First-principles data

When an In atom (bonded to 3 Br) of gaseous indium tribromide (InBr3) (isolated molecule) is calculated with r2SCAN+rVV10, the length of the In–Br bond is 2.44 Å.